DFT results

1. MoCu5 (space group P6322, #182): r2SCAN average volume per atom 12.3 Å³ per atom
2. NaCrO2 (space group C2/m, #12), uniaxially strained by +3% along [001]: MACE-MPA-0 (machine-learned potential) average volume per atom 11.1 Å³ per atom